Computed values

Task: estimate the the learned potential PET-MAD (on structures that it relaxed and DFT didn't) result for tetragonal LiOH in P4/nmm (ion: Li, by: vacancy).
Answer: migration barrier for Li by vacancies, by a learned potential 0.38 eV and migration barrier for Li by vacancies in all three directions, by a learned potential 0.40 eV

Q: What does the learned potential PET-MAD (on structures that it relaxed and DFT didn't) give for tetragonal Li3(SO4)Cl in P4/nmm (ion: Li, by: vacancy)?
A: The migration barrier for Li by vacancies, by a learned potential is 0.13 eV and the migration barrier for Li by vacancies in all three directions, by a learned potential is 0.33 eV.